r²SCAN with spin–orbit coupling gives p-type carriers in Pt$_{2}$BaS$_{4}$ [#11] (remark: The undoped crystal's own electrons and holes change the coefficient by 10 μV/K or more up to 10¹⁸ per cm³ at 900 K, and the second set's often at heavier doping and lower temperature too. Those values hang on the gap, and on giving electrons and holes the same relaxation time. r2SCAN usually makes a gap too narrow. HSE06 gives these bands a gap of 2.12 eV) a peak relaxation-time-normalized power factor at room temperature of 17 ×10¹⁰ W/(m K² s), a peak relaxation-time-normalized power factor at 600 K of 25 ×10¹⁰ W/(m K² s) and a peak relaxation-time-normalized power factor at 900 K of 29 ×10¹⁰ W/(m K² s). HSE06 with spin–orbit coupling predicts that electron transport in Zn$_{4}$P$_{6}$N$_{12}$S [#217] has a peak relaxation-time-normalized power factor at room temperature of 7.6 ×10¹⁰ W/(m K² s), a peak relaxation-time-normalized power factor at 600 K of 24 ×10¹⁰ W/(m K² s) and a peak relaxation-time-normalized power factor at 900 K of 40 ×10¹⁰ W/(m K² s). HSE06 with spin–orbit coupling gives p-type carriers in ZnAg$_{2}$SiO$_{4}$ [#7] a peak relaxation-time-normalized power factor at room temperature of 15 ×10¹⁰ W/(m K² s), a peak relaxation-time-normalized power factor at 600 K of 19 ×10¹⁰ W/(m K² s) and a peak relaxation-time-normalized power factor at 900 K of 19 ×10¹⁰ W/(m K² s). r²SCAN with spin–orbit coupling predicts that holes in YWN3 [C2/c] has a peak relaxation-time-normalized power factor at room temperature of 5.6 ×10¹⁰ W/(m K² s), a peak relaxation-time-normalized power factor at 600 K of 13 ×10¹⁰ W/(m K² s) and a peak relaxation-time-normalized power factor at 900 K of 22 ×10¹⁰ W/(m K² s).